First-principles data

Pd8Cu2Ag (C2/m) was studied in r²SCAN, where its field gradient Vzz (Cu) equals -0.61 ×10²¹ V/m², its field gradient's asymmetry (Cu) equals 0.65, its quadrupole coupling size (Cu) equals 3.22 MHz, its highest NQR line (Cu) equals 1.72 MHz, its field gradient Vzz (Ag) equals -0.90 ×10²¹ V/m² and its field gradient's asymmetry (Ag) equals 0.39.